HSE06 predicts that monoclinic (P21/c) Hf0.5Zr0.5O2 with Ge on 6.25% of the cation sites and Ce on 6.25% of the cation sites (stress-free, one quasi-random Hf14Zr14Ge2Ce2O64 cell) (remark: not checked against measurements) has a shortest edge of the pseudocubic cell of 5.142 Å, a middle edge of the pseudocubic cell of 5.144 Å and a longest edge of the pseudocubic cell of 5.381 Å.
harmonic transition-state theory on optB88-vdW//rev-vdW-DF2 predicts that the elementary step MoBr* → Mo* + Br* over the silicon-terminated (10-11) facet of hexagonal MoSi2 (remark: the same calculation in rev-vdW-DF2 missed its lab check on barriers; no saddle, and the path may rise further) has a log10 of the forward rate constant in s⁻¹ (200 °C) of 5.1, a log10 of the forward rate constant in s⁻¹ (300 °C) of 6.4 and a log10 of the forward rate constant in s⁻¹ (400 °C) of 7.3.
DD-PBE0 on HSE06 geometries predicts that Ga on Al's site next to Zr on Al's site in wurtzite AlN (P63mc) (charge 0, spin 1/2, about Cs symmetry, nucleus: Ga with 4 N at 1.92 to 1.96 Å, part of the defect, 3.32 Å from the atom with the most spin) (remark: the isotropic part lacks core polarization) has an isotropic ⁶⁹Ga hyperfine coupling a of 103 MHz and an axial ⁶⁹Ga hyperfine coupling b (A∥ = a + 2b) of 4.32 MHz.
r2SCAN gives P_i in TaSi2 (P6222, #180) (ground-state configuration, P adjacent to 4 Si and 4 Ta, for PH3 reacting to give dissolved P and free H2) (remark: not checked against measurements) a solution energy (without zero-point energy) of 4.12 eV and a solution energy (with zero-point energy) of 3.95 eV.